First-principles data

| Compound | Space group | System | Method | Remark | Energy of formation [eV] |
|---|---|---|---|---|---|
| Y₅Rh₂Au | Fmmm | neutral V(Rh), 32-atom cell, from the pure elements | hybrid DFT (HSE06) | doubtful: it includes the strain energy of another functional's geometry | 2.73 |
| spinel mercury indium sulfide | - | neutral S(Hg), 28-atom cell, from the pure elements | PET-OMAD-S (machine-learned potential) | - | 1.69 |
| V3Cu | Pm-3n | neutral Cu vacancy, 32-atom cell, V-rich | PET-OMat-S (machine-learned potential) | - | 2.33 |
| Al₃B₂As₅ | R3m | neutral V(B) (site 1 of 2), 70-atom cell, from the pure elements | DFT (PBEsol) | doubtful: the cells may differ in a second way, such as a distortion that only some of them made, so their differences needn't come from the stated change | 0.47 |
| Zr2TiNbN4 | P4mm | neutral N vacancy (next to 1 Ti and 5 Zr), 32-atom cell, from the pure elements | DFT (PBEsol) | - | 3.35 |
| La3Y2LuO9 | P3m1 | neutral Lu-on-Y antisite (site 1 of 2), 30-atom cell, from the pure elements | PET-OMat-S (machine-learned potential) | - | -0.09 |
| VCr₂Mn | F-43m | neutral Vac(Cr) (next to 4 Cr and 4 V), 32-atom cell, from the pure elements | PET-OMat-S (machine-learned potential) | - | 2.18 |
| SnGe₁₁ | P-4m2 | neutral V(Ge) (site 4 of 6), 24-atom cell, Ge-rich | AM05+SOC | doubtful: it includes the strain energy of another functional's geometry | 2.40 |
| ZrTeSe₄ | C2/m | neutral V(Zr), 36-atom cell, from the pure elements | HSE06+D3(BJ) | doubtful: it includes the strain energy of another functional's geometry | 6.96 |
| Nb₁₄WFe | P4/mmm | neutral Fe(Nb) (site 2 of 5), 32-atom cell, from the pure elements | hybrid DFT (HSE06) | doubtful: it includes the strain energy of another functional's geometry | 1.02 |
| Ta₂W₃Mo₂ | C2/m | neutral V(W) (next to 2 Mo, 4 Ta and 2 W), 28-atom cell, from the pure elements | hybrid DFT (HSE06) | doubtful: it includes the strain energy of another functional's geometry | 4.09 |
| Nb₂CSb | R-3m | neutral V(Sb), 28-atom cell, from the pure elements | DFT (r2SCAN) | - | 1.90 |
| RuFe₂Al₃ | P4/mmm | neutral Ru(Al) (8-fold site), 24-atom cell, from the pure elements | TPSS | doubtful: it includes the strain energy of another functional's geometry | 1.17 |
| Ru₂RhPt | P4mm | neutral V(Ru) (next to 4 Rh and 8 Ru), 32-atom cell, from the pure elements | vdW-DF-cx | doubtful: it includes the strain energy of another functional's geometry | 3.04 |
| Ga₃SiCN₃ | Pm | neutral N(Ga) (site 1 of 3), 32-atom cell, from the pure elements | PET-OMat-S+D3(BJ) (machine-learned potential) | - | 6.04 |
| Ag₃Te | C2/m | neutral V(Ag) (site 2 of 3), 32-atom cell, Te-rich | DFT (r2SCAN) | doubtful: it includes the strain energy of another functional's geometry | -0.54 |
| Ba₂PtNi | R3m | neutral V(Ni), 28-atom cell, from the pure elements | MACE-MPA-0 (machine-learned potential) | - | 0.11 |
| AsS₂ | - | neutral As(S) (next to 1 S) in a sheet, 30-atom cell, S-rich | DFT (r2SCAN) | doubtful: it includes the strain energy of another functional's geometry | 1.23 |
| WPdNi₂Ge₂ | P4mm | neutral Bᵢ, 24-atom cell, from the pure elements | r2SCAN+rVV10 | - | 0.95 |
| Cd7ZnS6Se2 | P3m1 | neutral S vacancy (site 6 of 6), 48-atom cell, from the pure elements | PET-MAD-S 1.6 (machine-learned potential) | - | 3.05 |
| TaNi₆Cu₅ | P2/m | neutral Ta(Cu) (next to 3 Cu, 8 Ni and 1 Ta), 24-atom cell, from the pure elements | hybrid DFT (HSE06) | doubtful: it includes the strain energy of another functional's geometry | -0.72 |
| Hf₂Zr₂NbS₁₀ | P3m1 | neutral V(Hf) (site 2 of 2), 45-atom cell, from the pure elements | HSE06+D3(BJ) | doubtful: it includes the strain energy of another functional's geometry | 7.51 |
| TaWSe₃Te | P3m1 | neutral Se(Ta) (next to 6 Se), 36-atom cell, from the pure elements | OFR2 | doubtful: it includes the strain energy of another functional's geometry | 3.37 |
| SrRuAlO₆ | P312 | neutral V(O), 27-atom cell, from the pure elements | DFT (PBEsol) | - | 0.90 |
| LaAlGe | P-6m2 | neutral C interstitial, 24-atom cell, from the pure elements | MACE-MPA-0 (machine-learned potential) | - | 0.54 |
| Ga₇P₄As₂Sb | Cm | neutral V(Ga) (site 2 of 7), 42-atom cell, from the pure elements | DFT (r2SCAN) | - | 4.01 |
| ditantalum nitride (Ta₂N) | P-31m | neutral Hᵢ, 27-atom cell, N-rich | DFT (PBEsol) | - | 0.08 |
| Pb3S2Te | P-1 | neutral Te vacancy, 24-atom cell, from the pure elements | DFT (r2SCAN) | - | 2.00 |
| V₂Rh₉Al | P4/mmm | neutral Rh(V), 48-atom cell, from the pure elements | hybrid DFT (HSE06) | doubtful: it includes the strain energy of another functional's geometry | 2.37 |
| Hf2Ti2C3N | R-3m | neutral Ti vacancy, 32-atom cell, from the pure elements | DFT (PBEsol) | - | 7.18 |
| Y2HfRh2 | P4/mbm | neutral Hf vacancy, 30-atom cell, from the pure elements | MS2 | doubtful: it includes the strain energy of another functional's geometry | 1.94 |
| In₂AlPAs₂ | P3m1 | neutral In(As) (site 2 of 4), 48-atom cell, from the pure elements | r2SCAN+D3(BJ)-ATM | doubtful | 2.99 |